Compound, Space group, Functional, Remark, Formation enthalpy [eV/atom]
SnZrN2, "Ima2, no. 46", PET-MAD-S 1.6 (machine-learned potential), -, -0.8
Lu3Fe11C4, "P6/mmm, no. 191", GGA-PBE, -, -0.1
W2NbCrN4, "P3m1, no. 156", GGA-PBEsol, -, -0.7
B3NPAs, "P3m1, no. 156", GGA-PBE, -, 0.0
Ba6PtSnO2, "P4/mmm, no. 123", SCAN, doubtful: it includes the strain energy of another functional's geometry, -1.4
Cu2ZnPbS4, "Pmn21, no. 31", PET-OMAD-S (machine-learned potential), -, -0.4
CdCu3O4, "P3m1, no. 156", MACE-MPA-0 (machine-learned potential), -, -0.7
NbWS4, "P-6m2, no. 187", PBE+D3(BJ), -, -1.0
TaSrSe2, P-6m2, GGA-PBEsol, -, -0.7
Ta2ZrN3, P-6, MS2, doubtful: it includes the strain energy of another functional's geometry, -1.4
NiZr2O5, "Cmcm, no. 63", PBE+U, -, -3.2
FeNiO2, "P4/mmm, no. 123", r²SCAN, doubtful: it includes the strain energy of another functional's geometry, -1.2
TaW3, "Ama2, no. 40", PBE+SOC, -, 0.0
HfZrCr3N5, "Imm2, no. 44", PET-OMat-S (machine-learned potential), -, -1.0
In2Al4Sb3As3, Cm, WC, -, -0.2
NbIrCoAl, P4mm, SevenNet-0 (machine-learned potential), -, -0.6